Relaxed structures from a DFT study of these cases, among others:
- tricarbonyl(trimethylenemethane)ruthenium adsorbed on a full inhibitor layer of acetone (bound by acetone → C3H5O* + ½ H2; 4.4 per nm²) on bare Ru(0001)
- the reaction Ru(tmm)(CO)3 → Ru(tmm)(CO)2* + CO* (Ru(tmm)(CO)3 = tricarbonyl(trimethylenemethane)ruthenium) at a full inhibitor layer of acetone (bound by acetone → C3H5O* + ½ H2; 4.4 per nm²) on bare Ru(0001)
- the reaction Ru(tmm)(CO)3 → C7H5O3Ru* + H* (by C-H scission; Ru(tmm)(CO)3 = tricarbonyl(trimethylenemethane)ruthenium) at a full inhibitor layer of acetone (bound by acetone → C3H5O* + ½ H2; 4.4 per nm²) on bare Ru(0001)
- the reaction [C3H5O]* + Ru(tmm)(CO)3 → [C3H5O]Ru(tmm)(CO)2* + CO (Ru(tmm)(CO)3 = tricarbonyl(trimethylenemethane)ruthenium) at a full inhibitor layer of acetone (bound by acetone → C3H5O* + ½ H2; 4.4 per nm²) on bare Ru(0001)
- tricarbonyl(trimethylenemethane)ruthenium adsorbed on a full inhibitor layer of acetone (bound by acetone → C3H5O* + ½ H2; 4.4 per nm²), less one molecule per cell, on bare Ru(0001)
- the reaction [C3H5O]* + Ru(tmm)(CO)3 → [C3H5O]Ru(tmm)(CO)2* + CO (Ru(tmm)(CO)3 = tricarbonyl(trimethylenemethane)ruthenium) at a full inhibitor layer of acetone (bound by acetone → C3H5O* + ½ H2; 4.4 per nm²), less one molecule per cell, on bare Ru(0001)
- the reaction Ru(tmm)(CO)3 → Ru(tmm)(CO)2* + CO* (Ru(tmm)(CO)3 = tricarbonyl(trimethylenemethane)ruthenium) at a full inhibitor layer of acetone (bound by acetone → C3H5O* + ½ H2; 4.4 per nm²), less one molecule per cell, on bare Ru(0001)
- the reaction Ru(tmm)(CO)3 → Ru(tmm)(CO)3* (between the inhibitors; Ru(tmm)(CO)3 = tricarbonyl(trimethylenemethane)ruthenium) at a full inhibitor layer of acetone (bound by acetone → C3H5O* + ½ H2; 4.4 per nm²), less one molecule per cell, on bare Ru(0001)

They can include metastable forms and reference structures, such as a clean host or a free molecule. Learned potentials proposed many of the starting structures, and made any amorphous part.

A slab (C25H36O9Ru101), relaxed in r2SCAN+rVV10 with the first 50 atoms held:
171
Lattice="13.485 0 0 -6.7425 11.6784 0 0 0 27.5" pbc="T T F"
Ru 0 1.557 6
Ru 2.697 1.557 6
Ru 5.394 1.557 6
Ru 8.091 1.557 6
Ru 10.788 1.557 6
Ru -1.349 3.893 6
Ru 1.348 3.893 6
Ru 4.045 3.893 6
Ru 6.742 3.893 6
Ru 9.439 3.893 6
Ru -2.697 6.229 6
Ru 0 6.229 6
Ru 2.697 6.229 6
Ru 5.394 6.229 6
Ru 8.091 6.229 6
Ru -4.046 8.564 6
Ru -1.349 8.564 6
Ru 1.348 8.564 6
Ru 4.045 8.564 6
Ru 6.742 8.564 6
Ru -5.394 10.9 6
Ru -2.697 10.9 6
Ru 0 10.9 6
Ru 2.697 10.9 6
Ru 5.394 10.9 6
Ru 1.348 0.779 8.126
Ru 4.045 0.779 8.126
Ru 6.742 0.779 8.126
Ru 9.439 0.779 8.126
Ru 12.136 0.779 8.126
Ru 0 3.114 8.126
Ru 2.697 3.114 8.126
Ru 5.394 3.114 8.126
Ru 8.091 3.114 8.126
Ru 10.788 3.114 8.126
Ru -1.349 5.45 8.126
Ru 1.348 5.45 8.126
Ru 4.045 5.45 8.126
Ru 6.742 5.45 8.126
Ru 9.439 5.45 8.126
Ru -2.697 7.786 8.126
Ru 0 7.786 8.126
Ru 2.697 7.786 8.126
Ru 5.394 7.786 8.126
Ru 8.091 7.786 8.126
Ru -4.046 10.121 8.126
Ru -1.349 10.121 8.126
Ru 1.348 10.121 8.126
Ru 4.045 10.121 8.126
Ru 6.742 10.121 8.126
Ru 8.082 1.568 10.24
Ru 10.795 1.561 10.25
Ru -1.353 3.887 10.249
Ru 1.346 3.891 10.239
Ru 4.051 3.891 10.236
Ru 6.728 3.88 10.228
Ru 2.691 6.226 10.238
Ru 5.392 6.228 10.216
Ru 8.109 6.234 10.236
Ru 1.349 8.557 10.241
Ru 4.03 8.564 10.249
Ru -0.009 10.901 10.25
Ru 2.707 10.889 10.227
Ru 5.393 10.901 10.249
Ru 0.006 1.544 10.255
Ru 2.707 1.553 10.279
Ru 5.378 1.563 10.252
Ru 9.441 3.9 10.268
Ru -2.701 6.227 10.265
Ru -0.008 6.234 10.253
Ru -4.038 8.568 10.267
Ru -1.349 8.566 10.256
Ru 6.759 8.569 10.254
Ru -5.396 10.899 10.27
Ru -2.689 10.904 10.276
Ru 5.382 7.807 12.243
Ru 1.338 0.784 12.32
Ru 9.442 0.757 12.268
Ru 12.131 0.753 12.328
Ru -0.024 3.099 12.264
Ru 8.077 3.145 12.331
Ru 10.772 3.092 12.327
Ru 2.664 3.177 12.309
Ru 5.411 3.158 12.295
Ru 1.336 5.388 12.294
Ru -1.304 5.46 12.306
Ru 4.054 5.49 12.346
Ru 6.727 5.452 12.262
Ru 9.423 5.469 12.329
Ru -2.647 7.773 12.34
Ru 0.022 7.789 12.263
Ru 2.696 7.767 12.326
Ru 8.054 7.75 12.323
Ru -4.039 10.096 12.326
Ru -1.326 10.102 12.305
Ru 1.36 10.105 12.325
Ru 4.043 10.086 12.263
Ru 6.686 10.114 12.321
Ru 4.036 0.809 12.421
Ru 6.834 0.753 12.365
H 5.539 1.582 13.275
C 1.284 11.663 13.87
O 2.186 4.506 14.118
H 6.643 5.671 14.086
C 7.096 6.747 14.098
H -4.474 9.629 14.141
H 9.034 0.447 14.174
C 3.462 6.565 14.198
H 2.474 7.114 14.233
O 1.423 0.71 14.382
C 3.353 5.141 14.4
C -1.178 5.625 14.443
O 9.246 5.813 14.429
C 2.611 0.174 14.501
C 12.125 0.555 14.456
O 10.566 3.079 14.453
C 8.182 3.175 14.472
H -2.064 4.978 14.508
O -2.276 7.736 14.465
O 6.48 10.101 14.456
H -1.101 10.677 14.495
C 3.749 1.003 14.599
H 6.37 7.388 14.605
C 1.061 10.39 14.577
H 7.817 2.168 14.73
H 11.077 0.386 14.758
H 3.519 2.035 14.835
C 8.361 6.668 14.773
H 4.228 7.065 14.785
C -4.037 10.404 14.863
H 12.397 1.492 14.952
H 4.717 3.572 15.009
H 7.492 3.847 14.994
H -0.361 5.136 14.977
C -1.573 6.873 15.048
C -0.298 10.128 15.003
H 4.619 0.599 15.102
C 9.506 3.28 15.082
H -3.033 10.096 15.136
C 6.122 11.125 15.075
H -0.538 9.136 15.341
C 4.241 4.468 15.411
H 3.07 10.088 15.375
C 2.019 9.847 15.52
H 5.033 5.141 15.741
H -4.72 10.228 15.698
H 1.839 8.834 15.866
C 8.564 7.432 16.046
H -3.916 7.844 16.104
H 7.824 8.223 16.144
H 3.645 4.174 16.282
C 9.648 3.626 16.535
C -1.177 7.134 16.475
Ru 0.79 11.369 16.488
H 9.741 4.714 16.59
H -0.085 7.172 16.555
C 6.353 11.166 16.556
H 0.332 0.281 16.766
C 6.392 1.209 16.829
H 10.553 3.183 16.948
H 8.432 6.736 16.883
H -1.598 8.062 16.858
H 6.733 10.215 16.928
O 5.786 2.137 17.127
H 8.774 3.328 17.113
H -1.497 6.296 17.1
H 5.432 11.429 17.08
C 9.06 0.446 17.349
O 10.002 0.748 17.936
C 0.237 10.307 17.926
O -0.097 9.66 18.816

A slab (C25H36O9Ru101), relaxed in r2SCAN+rVV10 with the first 50 atoms held:
171
Lattice="13.485 0 0 -6.7425 11.6784 0 0 0 27.5" pbc="T T F"
Ru 0 1.557 6
Ru 2.697 1.557 6
Ru 5.394 1.557 6
Ru 8.091 1.557 6
Ru 10.788 1.557 6
Ru -1.349 3.893 6
Ru 1.348 3.893 6
Ru 4.045 3.893 6
Ru 6.742 3.893 6
Ru 9.439 3.893 6
Ru -2.697 6.229 6
Ru 0 6.229 6
Ru 2.697 6.229 6
Ru 5.394 6.229 6
Ru 8.091 6.229 6
Ru -4.046 8.564 6
Ru -1.349 8.564 6
Ru 1.348 8.564 6
Ru 4.045 8.564 6
Ru 6.742 8.564 6
Ru -5.394 10.9 6
Ru -2.697 10.9 6
Ru 0 10.9 6
Ru 2.697 10.9 6
Ru 5.394 10.9 6
Ru 1.348 0.779 8.126
Ru 4.045 0.779 8.126
Ru 6.742 0.779 8.126
Ru 9.439 0.779 8.126
Ru 12.136 0.779 8.126
Ru 0 3.114 8.126
Ru 2.697 3.114 8.126
Ru 5.394 3.114 8.126
Ru 8.091 3.114 8.126
Ru 10.788 3.114 8.126
Ru -1.349 5.45 8.126
Ru 1.348 5.45 8.126
Ru 4.045 5.45 8.126
Ru 6.742 5.45 8.126
Ru 9.439 5.45 8.126
Ru -2.697 7.786 8.126
Ru 0 7.786 8.126
Ru 2.697 7.786 8.126
Ru 5.394 7.786 8.126
Ru 8.091 7.786 8.126
Ru -4.046 10.121 8.126
Ru -1.349 10.121 8.126
Ru 1.348 10.121 8.126
Ru 4.045 10.121 8.126
Ru 6.742 10.121 8.126
Ru 2.701 1.55 10.236
Ru 5.387 1.559 10.24
Ru 8.076 1.566 10.243
Ru 1.339 3.894 10.243
Ru 4.06 3.896 10.238
Ru -2.697 6.223 10.237
Ru 2.694 6.218 10.24
Ru 5.388 6.222 10.249
Ru 8.098 6.228 10.239
Ru -4.051 8.572 10.234
Ru 4.043 8.571 10.244
Ru 6.75 8.569 10.239
Ru -5.394 10.898 10.248
Ru 2.701 10.887 10.237
Ru 0 1.546 10.261
Ru 10.793 1.56 10.255
Ru -1.355 3.888 10.255
Ru 6.733 3.882 10.259
Ru 9.441 3.891 10.269
Ru 0 6.228 10.267
Ru -1.341 8.568 10.266
Ru 1.339 8.563 10.256
Ru -2.683 10.901 10.259
Ru -0.007 10.908 10.26
Ru 5.391 10.905 10.251
Ru 5.405 7.81 12.249
Ru 9.439 0.747 12.274
Ru 1.362 0.77 12.307
Ru 12.15 0.761 12.334
Ru -0.01 3.108 12.274
Ru 2.722 3.111 12.259
Ru 5.42 3.126 12.292
Ru 10.777 3.097 12.339
Ru 8.072 3.159 12.344
Ru -1.321 5.443 12.316
Ru 1.364 5.401 12.313
Ru 6.725 5.455 12.292
Ru 9.458 5.484 12.303
Ru -2.701 7.825 12.264
Ru -0.015 7.777 12.332
Ru 2.727 7.78 12.285
Ru -4.025 10.089 12.277
Ru -1.397 10.097 12.321
Ru 1.356 10.104 12.344
Ru 4.051 10.098 12.269
Ru 6.72 10.124 12.321
Ru 3.994 0.805 12.428
Ru 6.82 0.767 12.414
Ru 4.04 5.489 12.351
Ru 8.09 7.757 12.355
H 5.384 0.089 13.326
C 8.055 0.014 13.883
H 9.101 0.486 14.115
C 3.576 2.118 14.163
H 2.82 2.969 14.168
H 6.815 5.848 14.249
C 3.54 6.744 14.166
C 7.173 6.916 14.153
H 2.746 7.583 14.153
O 9.372 6.001 14.306
O 1.63 0.783 14.356
O 1.752 5.205 14.409
C -1.14 5.481 14.448
O 0.035 7.546 14.445
O 6.614 10.171 14.448
C 12.248 0.608 14.47
O 10.58 3.136 14.461
C 8.205 3.29 14.479
C 8.58 7.055 14.461
C 2.902 0.93 14.615
H 11.2 0.369 14.72
H 7.902 2.255 14.698
H 4.478 2.409 14.703
C 2.931 5.582 14.748
H -2.182 5.784 14.658
H 4.404 7.115 14.716
H 6.498 7.604 14.664
C 1.163 10.459 14.687
H -0.993 4.518 14.941
H -0.989 10.686 14.933
H 12.446 1.556 14.978
H 7.484 3.922 15.004
C 9.531 3.439 15.069
C -0.313 6.512 15.051
C 6.29 11.204 15.072
H -3.381 8.338 15.243
H 3.279 10.218 15.188
C -4.425 8.083 15.445
H -5.037 8.983 15.393
C -0.099 10.248 15.367
C 2.263 9.997 15.512
H -3.45 10.706 15.525
C 3.449 0.088 15.725
H 4.654 4.883 15.838
H -0.242 9.293 15.848
H 4.505 0.275 15.894
C 3.569 4.935 15.943
H 2.138 9.026 15.979
H 3.171 3.937 16.115
C 9.665 3.931 16.48
H 9.494 5.01 16.455
C 0.038 6.423 16.509
H 9 7.667 16.461
C 6.607 11.252 16.535
Ru 1.177 11.617 16.511
H 2.901 0.342 16.64
H 0.209 0.57 16.81
C 6.708 1.4 16.818
H 0.318 5.404 16.77
H 3.35 5.544 16.827
H 0.842 7.113 16.764
H 7.351 10.503 16.801
H 10.662 3.734 16.87
O 5.999 2.277 17.039
C 9.532 0.775 17.141
H 8.905 3.49 17.126
H -0.846 6.684 17.101
H 5.69 11.065 17.102
O 10.519 1.122 17.617
C 0.838 10.676 18.09
O 0.613 10.076 19.043

A slab (C18H30O6Ru100), relaxed in r2SCAN+rVV10 with the first 50 atoms held:
154
Lattice="13.485 0 0 -6.7425 11.6784 0 0 0 25" pbc="T T F"
Ru 0 1.557 6
Ru 2.697 1.557 6
Ru 5.394 1.557 6
Ru 8.091 1.557 6
Ru 10.788 1.557 6
Ru -1.349 3.893 6
Ru 1.348 3.893 6
Ru 4.045 3.893 6
Ru 6.742 3.893 6
Ru 9.439 3.893 6
Ru -2.697 6.229 6
Ru 0 6.229 6
Ru 2.697 6.229 6
Ru 5.394 6.229 6
Ru 8.091 6.229 6
Ru -4.046 8.564 6
Ru -1.349 8.564 6
Ru 1.348 8.564 6
Ru 4.045 8.564 6
Ru 6.742 8.564 6
Ru -5.394 10.9 6
Ru -2.697 10.9 6
Ru 0 10.9 6
Ru 2.697 10.9 6
Ru 5.394 10.9 6
Ru 1.348 0.779 8.126
Ru 4.045 0.779 8.126
Ru 6.742 0.779 8.126
Ru 9.439 0.779 8.126
Ru 12.136 0.779 8.126
Ru 0 3.114 8.126
Ru 2.697 3.114 8.126
Ru 5.394 3.114 8.126
Ru 8.091 3.114 8.126
Ru 10.788 3.114 8.126
Ru -1.349 5.45 8.126
Ru 1.348 5.45 8.126
Ru 4.045 5.45 8.126
Ru 6.742 5.45 8.126
Ru 9.439 5.45 8.126
Ru -2.697 7.786 8.126
Ru 0 7.786 8.126
Ru 2.697 7.786 8.126
Ru 5.394 7.786 8.126
Ru 8.091 7.786 8.126
Ru -4.046 10.121 8.126
Ru -1.349 10.121 8.126
Ru 1.348 10.121 8.126
Ru 4.045 10.121 8.126
Ru 6.742 10.121 8.126
Ru 2.691 1.552 10.245
Ru 5.403 1.568 10.228
Ru 8.091 1.575 10.243
Ru 4.045 3.89 10.242
Ru -2.695 6.222 10.247
Ru 2.69 6.223 10.245
Ru 8.096 6.222 10.249
Ru -4.042 8.568 10.248
Ru 6.752 8.569 10.245
Ru -5.394 10.895 10.239
Ru -2.686 10.891 10.238
Ru -0.003 10.902 10.248
Ru 2.686 10.892 10.248
Ru 5.396 10.91 10.245
Ru -0.003 1.564 10.254
Ru 10.803 1.551 10.254
Ru -1.345 3.891 10.254
Ru 1.345 3.892 10.26
Ru 6.732 3.898 10.256
Ru 9.446 3.894 10.268
Ru 0.003 6.227 10.269
Ru 5.389 6.219 10.252
Ru -1.351 8.564 10.265
Ru 1.338 8.576 10.251
Ru 4.041 8.569 10.254
Ru 1.357 0.729 12.3
Ru 4.09 0.812 12.341
Ru 6.727 0.753 12.27
Ru 9.363 0.8 12.281
Ru -0.001 3.086 12.291
Ru 2.701 3.075 12.304
Ru 5.4 3.135 12.281
Ru 8.076 3.076 12.345
Ru 10.819 3.094 12.34
Ru 1.364 5.399 12.316
Ru -1.311 5.453 12.325
Ru 6.73 5.455 12.316
Ru 9.459 5.465 12.314
Ru -2.701 7.824 12.275
Ru -0.017 7.806 12.339
Ru 2.71 7.798 12.297
Ru 5.396 7.787 12.252
Ru -1.329 10.123 12.287
Ru 1.32 10.135 12.287
Ru 4.032 10.149 12.31
Ru 6.745 10.089 12.307
Ru -4.045 10.156 12.316
Ru 12.123 0.724 12.362
Ru 4.027 5.481 12.369
Ru 8.093 7.729 12.354
C 3.553 6.782 14.145
O -4.468 11.458 14.09
H 9.024 0.991 14.169
C 3.582 1.802 14.239
C 8.525 2.015 14.233
C 7.2 6.87 14.165
H 2.737 7.6 14.174
H 4.102 10.41 14.205
C 4.684 11.404 14.225
H 2.62 2.365 14.319
H 6.826 5.798 14.259
O 9.347 5.872 14.337
C 3.46 0.371 14.374
O 1.775 5.215 14.38
O 6.661 10.128 14.407
O 10.608 3.112 14.462
C -1.124 5.548 14.46
C 8.602 6.952 14.493
O -0.039 7.673 14.465
C 2.997 5.556 14.652
H -2.182 5.791 14.671
H 4.421 7.148 14.693
H 6.537 7.572 14.671
H 10.845 0.445 14.793
H 7.603 1.831 14.789
H 4.403 2.264 14.782
C 5.993 11.162 14.753
C 9.438 2.922 14.893
H -0.932 4.593 14.953
H -2.231 10.269 14.961
C -0.339 6.617 15.062
H -3.308 8.183 15.255
C -2.399 11.289 15.321
H 5.312 0.098 15.432
H -4.924 8.921 15.371
C -4.366 7.988 15.45
H 0.86 0.485 15.725
H 4.755 4.883 15.702
C 3.669 4.864 15.803
C 13.273 0.346 15.855
H -0.725 1.307 15.892
H 3.323 3.838 15.898
H 8.022 4.02 16.047
C 9.021 3.595 16.164
H -2.887 11.226 16.302
H 9.724 4.381 16.426
C 0.042 6.526 16.511
H 9.033 7.596 16.473
H 3.403 5.394 16.726
H 0.443 5.536 16.725
H 0.766 7.298 16.77
H 6.368 11.497 16.803
H 8.97 2.85 16.965
H -0.855 6.657 17.124

A slab (C25H36O9Ru101), relaxed in r2SCAN+rVV10 with the first 50 atoms held:
171
Lattice="13.485 0 0 -6.7425 11.6784 0 0 0 27.5" pbc="T T F"
Ru 0 1.557 6
Ru 2.697 1.557 6
Ru 5.394 1.557 6
Ru 8.091 1.557 6
Ru 10.788 1.557 6
Ru -1.349 3.893 6
Ru 1.348 3.893 6
Ru 4.045 3.893 6
Ru 6.742 3.893 6
Ru 9.439 3.893 6
Ru -2.697 6.229 6
Ru 0 6.229 6
Ru 2.697 6.229 6
Ru 5.394 6.229 6
Ru 8.091 6.229 6
Ru -4.046 8.564 6
Ru -1.349 8.564 6
Ru 1.348 8.564 6
Ru 4.045 8.564 6
Ru 6.742 8.564 6
Ru -5.394 10.9 6
Ru -2.697 10.9 6
Ru 0 10.9 6
Ru 2.697 10.9 6
Ru 5.394 10.9 6
Ru 1.348 0.779 8.126
Ru 4.045 0.779 8.126
Ru 6.742 0.779 8.126
Ru 9.439 0.779 8.126
Ru 12.136 0.779 8.126
Ru 0 3.114 8.126
Ru 2.697 3.114 8.126
Ru 5.394 3.114 8.126
Ru 8.091 3.114 8.126
Ru 10.788 3.114 8.126
Ru -1.349 5.45 8.126
Ru 1.348 5.45 8.126
Ru 4.045 5.45 8.126
Ru 6.742 5.45 8.126
Ru 9.439 5.45 8.126
Ru -2.697 7.786 8.126
Ru 0 7.786 8.126
Ru 2.697 7.786 8.126
Ru 5.394 7.786 8.126
Ru 8.091 7.786 8.126
Ru -4.046 10.121 8.126
Ru -1.349 10.121 8.126
Ru 1.348 10.121 8.126
Ru 4.045 10.121 8.126
Ru 6.742 10.121 8.126
Ru 2.707 1.544 10.232
Ru -0.007 1.552 10.248
Ru 5.393 1.559 10.218
Ru 8.08 1.554 10.245
Ru 10.785 1.553 10.245
Ru 1.344 3.901 10.247
Ru 2.691 6.223 10.25
Ru 5.383 6.228 10.24
Ru 8.091 6.218 10.245
Ru -4.055 8.571 10.241
Ru 1.352 8.566 10.226
Ru 4.034 8.565 10.25
Ru 6.74 8.57 10.245
Ru -1.356 3.892 10.255
Ru 4.043 3.894 10.252
Ru 6.739 3.889 10.25
Ru 9.435 3.89 10.262
Ru -2.709 6.22 10.251
Ru -0.013 6.228 10.256
Ru -1.34 8.572 10.256
Ru -5.395 10.89 10.265
Ru -2.696 10.88 10.263
Ru -0.003 10.894 10.286
Ru 2.704 10.904 10.274
Ru 5.394 10.904 10.254
Ru 1.386 0.824 12.285
Ru 6.727 0.79 12.284
Ru 9.433 0.81 12.323
Ru 12.175 0.786 12.34
Ru -0.026 3.129 12.262
Ru 2.663 3.075 12.262
Ru 5.387 3.085 12.301
Ru 8.09 3.08 12.333
Ru 10.776 3.112 12.341
Ru -1.352 5.445 12.276
Ru 1.345 5.442 12.329
Ru 4.021 5.451 12.336
Ru 6.708 5.45 12.28
Ru 9.445 5.473 12.32
Ru -2.711 7.798 12.258
Ru -0.007 7.788 12.35
Ru 2.696 7.783 12.272
Ru 5.379 7.804 12.268
Ru -4.054 10.101 12.286
Ru 4.076 10.088 12.348
Ru 6.738 10.121 12.346
Ru 4.068 0.749 12.352
Ru 8.069 7.746 12.353
Ru -1.363 10.089 12.392
Ru 1.359 10.099 12.421
C 2.805 10.983 13.694
O 2.272 2.073 14.092
C 7.104 6.814 14.109
C 4.682 1.731 14.195
H 6.805 5.713 14.193
C 0.82 8.439 14.241
C 3.324 1.246 14.345
H 4.797 2.848 14.264
O 9.308 5.943 14.334
O 1.463 5.219 14.44
H 1.129 9.485 14.437
C 12.555 0.746 14.473
C 8.287 2.858 14.477
O 10.631 3.276 14.454
C 3.784 5.69 14.504
H 3.635 6.783 14.451
C 8.491 6.971 14.499
C -0.6 8.297 14.453
O -1.308 9.444 14.51
O 6.542 10.159 14.463
H 0.053 1.242 14.575
H 8.312 1.764 14.641
H -2.128 6.759 14.611
H 6.373 7.446 14.624
H 1.501 7.712 14.682
H 5.447 1.205 14.756
O 2.859 11.13 14.893
H 11.84 1.345 15.037
H 7.427 3.225 15.045
C 2.588 5.052 14.989
H -4.665 11.309 15
C 9.544 3.327 15.066
H 4.667 5.464 15.101
H -0.505 6.252 15.13
C -1.209 7.086 15.112
C 6.003 11.11 15.078
C 3.012 0.122 15.287
H -3.619 8.44 15.269
H -2.932 11.061 15.289
C -4.59 8.003 15.509
H 8.155 8.799 15.57
H -1.5 7.336 16.138
H 3.518 3.567 16.219
C 2.633 4.206 16.223
H 2.894 0.515 16.306
H 1.734 3.6 16.309
C 9.565 3.793 16.486
H 8.985 7.522 16.491
H 2.073 9.389 16.485
H 4.508 10.863 16.535
C 5.601 10.865 16.496
H 8.885 4.641 16.588
H 10.569 4.09 16.784
C 6.045 0.265 16.939
H 5.983 9.91 16.85
Ru -0.678 10.075 17.049
H 12.691 0 17.136
O 6.134 1.404 17.117
H 9.189 2.999 17.137
H 2.722 4.865 17.093
H 0.588 7.481 17.09
C 1.58 9.963 17.259
C -2.483 9.854 17.533
H 2.033 10.918 17.495
C 0.137 8.106 17.853
O -3.535 9.758 17.996
C 0.817 9.29 18.25
H -0.513 7.607 18.561
C 0.017 10.167 19.068
H 0.427 11.129 19.351
H -0.666 9.727 19.785

A slab (C24H36O8Ru101), relaxed in r2SCAN+rVV10 with the first 50 atoms held:
169
Lattice="13.485 0 0 -6.7425 11.6784 0 0 0 27.5" pbc="T T F"
Ru 0 1.557 6
Ru 2.697 1.557 6
Ru 5.394 1.557 6
Ru 8.091 1.557 6
Ru 10.788 1.557 6
Ru -1.349 3.893 6
Ru 1.348 3.893 6
Ru 4.045 3.893 6
Ru 6.742 3.893 6
Ru 9.439 3.893 6
Ru -2.697 6.229 6
Ru 0 6.229 6
Ru 2.697 6.229 6
Ru 5.394 6.229 6
Ru 8.091 6.229 6
Ru -4.046 8.564 6
Ru -1.349 8.564 6
Ru 1.348 8.564 6
Ru 4.045 8.564 6
Ru 6.742 8.564 6
Ru -5.394 10.9 6
Ru -2.697 10.9 6
Ru 0 10.9 6
Ru 2.697 10.9 6
Ru 5.394 10.9 6
Ru 1.348 0.779 8.126
Ru 4.045 0.779 8.126
Ru 6.742 0.779 8.126
Ru 9.439 0.779 8.126
Ru 12.136 0.779 8.126
Ru 0 3.114 8.126
Ru 2.697 3.114 8.126
Ru 5.394 3.114 8.126
Ru 8.091 3.114 8.126
Ru 10.788 3.114 8.126
Ru -1.349 5.45 8.126
Ru 1.348 5.45 8.126
Ru 4.045 5.45 8.126
Ru 6.742 5.45 8.126
Ru 9.439 5.45 8.126
Ru -2.697 7.786 8.126
Ru 0 7.786 8.126
Ru 2.697 7.786 8.126
Ru 5.394 7.786 8.126
Ru 8.091 7.786 8.126
Ru -4.046 10.121 8.126
Ru -1.349 10.121 8.126
Ru 1.348 10.121 8.126
Ru 4.045 10.121 8.126
Ru 6.742 10.121 8.126
Ru 2.708 1.549 10.229
Ru 5.398 1.559 10.224
Ru 8.091 1.56 10.239
Ru 1.347 3.904 10.249
Ru -2.707 6.217 10.245
Ru 5.389 6.226 10.248
Ru 8.091 6.213 10.244
Ru -4.05 8.574 10.237
Ru 1.343 8.562 10.22
Ru 6.739 8.579 10.246
Ru -0.012 1.551 10.252
Ru 10.797 1.558 10.265
Ru -1.354 3.891 10.252
Ru 4.045 3.898 10.253
Ru 6.739 3.892 10.269
Ru 9.437 3.89 10.264
Ru -0.011 6.233 10.26
Ru 2.693 6.231 10.257
Ru -1.349 8.568 10.281
Ru 4.042 8.563 10.264
Ru -5.402 10.892 10.259
Ru -2.698 10.882 10.261
Ru -0.014 10.899 10.269
Ru 2.708 10.898 10.255
Ru 5.39 10.9 10.252
Ru 1.389 0.826 12.268
Ru 4.062 0.759 12.342
Ru 6.74 0.787 12.275
Ru 9.417 0.783 12.292
Ru -0.025 3.132 12.261
Ru 2.665 3.079 12.266
Ru 5.384 3.086 12.308
Ru 10.788 3.138 12.343
Ru -1.343 5.447 12.277
Ru 1.354 5.45 12.333
Ru 4.032 5.446 12.338
Ru 6.732 5.449 12.3
Ru 9.465 5.492 12.31
Ru -2.712 7.767 12.28
Ru 2.686 7.8 12.284
Ru 5.384 7.788 12.269
Ru 8.052 7.761 12.327
Ru -4.042 10.102 12.281
Ru 1.365 10.11 12.3
Ru 4.035 10.105 12.304
Ru 6.752 10.133 12.33
Ru 12.155 0.788 12.366
Ru 8.09 3.074 12.354
Ru -0.015 7.802 12.37
Ru -1.364 10.108 12.393
O 2.262 2.098 14.092
C 7.205 6.84 14.137
C 0.98 8.636 14.097
H 9.307 0.981 14.155
C 4.648 1.675 14.214
C 8.553 1.854 14.154
H 7.022 5.719 14.229
O 9.54 6.292 14.24
H 1.309 9.717 14.223
C 3.278 1.233 14.346
H 4.807 2.782 14.305
O 10.439 3.267 14.424
O 1.487 5.241 14.438
O 6.703 10.345 14.38
C 12.631 0.916 14.534
C 3.823 5.636 14.51
H 3.712 6.733 14.456
C 8.575 7.179 14.464
C -0.418 8.518 14.493
H 4.033 9.786 14.492
H 1.705 7.958 14.563
O -1.125 9.659 14.55
C 5.718 11.19 14.569
H 0.161 1.285 14.661
H 7.667 1.518 14.697
C 9.222 2.998 14.724
H 6.437 7.415 14.662
H 5.39 1.097 14.76
H -4.773 11.294 14.869
H 11.859 1.525 14.994
C 2.601 5.048 15
H -1.921 7.074 15.036
H 4.699 5.376 15.103
C 4.469 10.584 15.135
C 2.892 0.081 15.225
H -0.254 6.496 15.213
H -3.632 8.709 15.242
C -0.907 7.362 15.32
H -3.059 11.012 15.262
H 3.717 11.332 15.355
C -4.592 8.24 15.469
H 8.114 8.999 15.505
H 8.838 4.805 15.786
H 1.86 10.929 15.811
H 7.512 3.598 15.886
C 8.591 3.748 15.856
H 4.745 10.065 16.06
H 2.705 0.445 16.244
H 3.441 3.513 16.23
C 2.609 4.22 16.245
H 1.669 3.686 16.36
H -0.934 7.661 16.374
H 8.984 7.771 16.457
H 1.413 8.594 16.625
C 1.402 11.302 16.716
H 9.02 3.368 16.79
H 8.297 0.674 16.932
Ru -0.688 10.564 16.963
C 5.291 0.584 17.071
H 2.773 4.878 17.105
O 4.951 1.646 17.381
C 0.936 9.039 17.489
C -2.182 9.668 17.693
C 1.192 10.398 17.802
H 0.66 8.363 18.289
O -3.039 9.163 18.272
C 0.317 10.928 18.82
H 7.137 0.299 19.078
H 0.01 10.274 19.627
